hydroxylated alpha-Al₂O₃ (0001) carrying 15.3 × 10¹⁴ bridging OH/cm², band of the O-H stretch of weakly hydrogen-bonded OH bonded to two Al (the higher in wavenumber of 2 such; one mode per cell) at the reacting site after the step O-SiMe3* + Al2Me6 → O-Al2Me5* + SiMe4 (earlier: SiMe3(NMe2) binds at O-H and loses NMe2 as HNMe2), 1.4 nm² supercell | rev-vdW-DF2 (remark: such values missed their lab check in r2SCAN+rVV10; the product may have lower forms) | ν̃_harm 3728 cm^-1
6-atom tin cluster adsorbed on the α-cristobalite SiO₂(101) surface bearing 2.4 trimethylsiloxy and 2.4 OH groups per nm², without surface reaction | r²SCAN+rVV10 (remark: this method missed its lab check; may include a change of the surface itself; the flat form isn't level) | energy of the non-flat (heaped or upright) geometry referenced to the flat-lying geometry -1.59 eV
H-passivated Si(100)-2×1 surface made up of H–Si–Si–H dimers, band of the C-C stretch of CH3 bonded to C (mixed with the rock of CH3 bonded to C; the higher in wavenumber of 2 such; one mode per cell) at the reacting site after the step Si-H* + Hf(NEtMe)4 → Si-NEtMe* + HfH(NEtMe)3, 1.2 nm² supercell | rev-vdW-DF2 (remark: the product may have lower forms) | average bond length for the stretching mode 1.526 angstrom
bare InAs(110), surface In atom (bonded to 3 As, and to N of the adsorbate; 0.2 Å below the adsorbate-free surface's top heavy atom) beside the adsorbed product of the step SiMe3(NMe2) → SiMe3* + NMe2*, coverage 0.64 per nm² | r²SCAN ΔSCF on r²SCAN+rVV10 geometries (remark: its lab check passed, but had no case like this; its calibration, in a metal, may not carry over; the product may have lower forms) | In 3d5/2 core-level binding energy (CLBE, from the surface's pre-adsorption vacuum level, aligned to one measured peak) 448.65 eV
bare GaAs(110), I atom (in H2ISi; bonded to Si) of reacted SiH2I2 (split into H2ISi (on As) and I (on Ga)), coverage 0.74 per nm² | HSE06 ΔSCF on r²SCAN+rVV10 geometries (remark: not checked against measurements; other products may be lower) | I 3d5/2 core-level shift (CLS) from the line of I bound to Si in gas-phase SiH₂I₂ -1.20 eV
polar orthorhombic (Pca21) Hf₀.₅Zr₀.₅O₂ with Ba on 3.12% of the cation sites and compensating vacancies on 1.56% of the O sites, (111)-oriented film at -1% epitaxial strain, biaxial, one Zr₁₆Hf₁₅BaO₆₃ special quasirandom structure, uniform switching in which polar layers become spacers and vice versa | DFT-r2SCAN (remark: the same calculation in r2SCAN+rVV10 missed its lab check; real films switch at far lower fields) | theoretical intrinsic coercivity from the steepest slope of the polarization-reversal path, forward 10.6 MV/cm | intrinsic E_c from the steepest slope of the path (backward) 7.7 MV/cm
Ag (Fm-3m), Sc on Ag's site at the 1/2⟨110⟩ edge dislocation, Burgers vector 1/2⟨110⟩, line along ⟨112⟩, glide plane (111), one defect per 9.9 Å of line | DFT-PBEsol | shortest interatomic distance to Sc at the core 2.81 angstrom | Löwdin atomic charge of Sc at the dislocation core 0.18 e | separation between the most favourable binding site and the centre of the dislocation core 4.8 angstrom | excess Voronoi volume of its most stable site in the clean dislocation core 5.6 %
monoclinic zirconia, Si–Si defect pair (Si_Zr–Si_Zr), charge -1, spin 1/2, about C1 symmetry, nucleus: O with 4 Zr at 2.14 to 2.29 Å, 3.91 Å from the atom with the most spin | DD-PBE0 on HSE06 geometries (remark: this charge is never the stable one) | ¹⁷O Fermi contact term -2.11 MHz | anisotropic ¹⁷O hyperfine coupling constant b (A∥ = a + 2b) -3.73 MHz | ¹⁷O NQCC -1.08 MHz | net spin within the atom's Voronoi cell 0.042 electrons
amorphous oxide of In and Ga in the atomic ratio 3:1, O atom (bonded to 3 In and 1 Ga; 2.26 Å from the defect) at interstitial H (charge -1; as a hydroxyl; nearest metals In at 2.4 Å, Ga at 2.6 Å, In at 2.6 Å, In at 2.7 Å and In at 2.8 Å) | LAK on r²SCAN geometries (remark: such values missed their lab check; a learned potential made the glass; it may ionize in a larger cell; metals trap two of the electrons, and in HSE06 such forms are almost never as stable as charge +1) | ¹⁷O quadrupolar coupling constant C_Q -1.45 MHz
an extra C atom in amorphous Ti35Si22N43, mean over cells, no tunneling | PBEsol + harmonic transition-state theory on rescaled r²SCAN geometries and vibrations (remark: not checked against measurements; a most stable site has a host atom moved to another place, and a lower one may have been missed; a site's energy may be too low, if the glass itself settled; a cell of the glass isn't fully settled; the settled glass's own saddles weren't calculated, which makes the barrier unsure; for H in metallic glasses such barriers are mostly above the measured ones; a learned potential made the glass; may be off by several orders of magnitude) | decimal logarithm of diffusivity D in m²·s⁻¹ at T = 25 °C -49.2 | decimal logarithm of diffusivity D in m²·s⁻¹ at T = 100 °C -40.7 | decimal logarithm of diffusivity D in m²·s⁻¹ at T = 400 °C -25.4
amorphous In-Ga-Zn-O (In:Ga:Zn = 1:2:1), 12 O atoms (those within 4 Å of the defect) at an O vacancy holding one H (charge +1; as H on metal; the missing O was bonded to 2 Ga and 1 Zn; nearest metals Ga at 1.7 Å, Zn at 2.2 Å, Ga at 2.9 Å, Ga at 3.0 Å and Zn at 3.3 Å) | DFT-r2SCAN (remark: not checked against measurements; a learned potential made the glass; includes a lasting rearrangement of the glass; without the cell's charged background, about 0.2 eV higher per unit of positive charge) | average initial-state O 1s core-level binding energy shift relative to the same atoms in the defect-free structure 0.13 eV
CH₃CH₂OH adsorbate on Ru(0001) predosed with 2.9 tmm per square nanometre, 1.02 nm² cell, tmm: trimethylenemethane | RPBE//rev-vdW-DF2 (remark: the same calculation in rev-vdW-DF2 missed its lab check on clean surfaces; it binds differently on the clean surface) | coverage-induced change in adsorption energy from the clean surface (positive if weaker) 0.12 eV
GaAl3P4 (P-43m), Rh on Ga's site, an ordered alloy | r²SCAN with HSE06 band edges (remark: less sure for a partly filled d or f shell) | ε(0/1+) − E_v 0.88 eV | E_c − ε(0/1+) 1.42 eV | ε(1-/0) − E_v 1.30 eV | E_c − ε(1-/0) 1.01 eV
fluorinated m-HfO₂(-111) at a coverage of 18.3 F atoms nm⁻², surface Hf atom (bonded to 4 O and 4 F; 2.4 Å below the adsorbate-free surface's top heavy atom; one of 3 alike) beside intact adsorbed Ta(NMe2)5, adsorbed at a surface density of 0.76 × 10¹⁴ per cm² | r²SCAN ΔSCF on r²SCAN+rVV10 geometries (remark: its lab check passed, but had no case like this; the surface is metastable, as it has a lower form; a bond of the surface opens; less sure for a transition metal in a compound) | initial-state part of BE(Hf 4f7/2) − BE(substrate Hf 4f7/2) 0.63 eV
bulk diffusion of P in Cu | DFT-PBEsol (remark: the same calculation in r2SCAN missed its lab check) | diffusion activation energy Q, including any defect formation 1.64 eV
Au diffusion along the Σ5 (210)[001] symmetric tilt grain boundary in fcc Rh | RPBE (remark: the same calculation in r2SCAN missed its lab check) | activation energy for diffusion along [001] (including any defect formation energy) 2.34 eV | activation energy for diffusion along [1-20] (including any defect formation energy) 2.49 eV | minimum activation energy over directions, referenced to bulk diffusion -0.85 eV | lowest grain-boundary diffusion activation energy relative to bulk, including the segregation energy -1.57 eV
amorphous oxide of Ga and Zn in the atomic ratio 1:2, Zn atom (bonded to 4 O; 3.82 Å from the defect) at interstitial H (charge -1; as a hydroxyl; nearest metals Ga at 2.4 Å, Zn at 2.5 Å, Zn at 2.5 Å, Zn at 2.7 Å and Zn at 2.7 Å) | LAK on r²SCAN geometries (remark: such values missed their lab check; a learned potential made the glass; metals trap two of the electrons, and in HSE06 such forms are almost never as stable as charge +1; includes a lasting rearrangement of the glass) | ⁶⁷Zn quadrupolar coupling constant C_Q -16.6 MHz
rhombohedral Bi2Se3 (R-3m), interstitial Ni | DD-RSH-CAM (remark: this charge state isn't settled) | nearest-neighbour Ni–Se distance, charge state +2 2.67 angstrom
the aqueous equilibrium [Ce(H2O)8]³⁺ + C7H4O3²⁻ ⇌ [Ce(C7H4O3)(H2O)6]⁺ + 2 H2O, ligand, in any protonation state: salicylate | r²SCAN-D4/SMD//B3LYP-D4 with no outer waters (remark: the same calculation in ωB97M-V/SMD missed its lab check; the method's mean absolute error on like measurements is 10.1 log units; Ce's f orbital was held fixed, which can move it by several kJ/mol) | log stability constant (log₁₀ K) at 25 °C 20.4
bare Si₀.₅Ge₀.₅(100) in the p(2×2) buckled-dimer reconstruction, F atom (bonded to Si of the surface; one of 2 alike) of reacted SF6 (split into F3S (on Ge), F (on Ge) and 2 × F (on Si)), adsorbed at a surface density of 0.82 × 10¹⁴ per cm² | r²SCAN ΔSCF on r²SCAN+rVV10 geometries (remark: its lab check passed, but had no case like this; one random arrangement of the alloy; other products may be lower) | F 1s core-level binding energy (CLBE, from the surface's pre-adsorption vacuum level, aligned to one measured peak) 690.32 eV
fluorinated beta-phase Ga₂O₃(010) carrying 2.9 on-top F and 8.7 bridging F per nm², etch step *GaF2 + *O + HF(g) + H2O(g) → *GaF2-F + *O-H + H2O(g) (HF splitting its H-F bond over GaF2 and O, with H2O as the proton's relay), at a site with one Ga that starts bonded to F at 1.75, F at 1.99, O at 1.87, O at 1.87 and O at 2.05 Å, 1.37 nm² cell | r²SCAN+rVV10 (remark: the surface is metastable, as it has a lower form) | zero-point energy term ΔZPE in the reaction barrier from the adsorbed state -0.04 eV | zero-point correction to the barrier measured from the separated reactants 0.14 eV | ΔZPE for co-adsorption of both molecules prior to reaction 0.18 eV | zero-point correction ΔE_ZPE to the energy of reaction from isolated reactants to isolated products 0.12 eV
hexagonal lanthanum oxide (P-3m1, No. 164), Cu at the La position, charge +2, spin 1, about C1 symmetry, nucleus: La with 7 O at 2.33 to 2.77 Å, 2.75 Å from the atom with the most spin | r²SCAN on HSE06 geometries (remark: a lower, rearranged state exists) | net spin within the atom's Voronoi cell -0.012 electrons
reaction Zr(CH3O)(MeCp)2(CH3)(g) + 3 SiH2I2(g) → ZrSi2(s) + MeCpH(g) + cyclo[C(CH2)CHCHCHCH](g) + SiI4(g) + 1/2 C2H4(g) + HCHO(g) + 3 H2(g) + 2 HI(g), MeCpH: 1-methylcyclopentadiene | r²SCAN+rVV10//rev-vdW-DF2 (remark: this method missed its lab check, putting depositions too far uphill) | electronic contribution to the reaction energy 6.41 eV | Δ_rG at 200 °C, p_i = 1 bar for every gas 2.60 eV | Δ_rG at 300 °C, p_i = 1 bar for every gas 1.92 eV | Δ_rG at 400 °C, p_i = 1 bar for every gas 1.24 eV
β-ZrF₄(100) slab with one ZrF₄ unit added, ligand transfer F* + SiCl3(CH3) → Cl* + SiFCl2(CH3), which hands Cl to the added Zr atom (originally bonded to 6 F), surface unit cell of 1.54 nm² | r²SCAN+rVV10 | difference in zero-point energy between the transition state and the adsorbed state (TS minus adsorbed) 0.00 eV | ΔZPE‡ (separated reactants → TS) 0.03 eV | ΔZPE of adsorption before reaction 0.03 eV | reaction ZPE change, ΔZPE_rxn (separated products minus separated reactants) 0.01 eV